DFT results

crystal & symmetry & system & theory & hybrid-DFT (HSE06) adsorption energy for *H [eV] \\
\hline
Ca$_{2}$Cu$_{17}$ & R$\bar{3}$m, rhombohedral & (10$\bar{1}$1) slab & the study of adsorption in HSE06 (starting from r2SCAN's structures) & -0.424 \\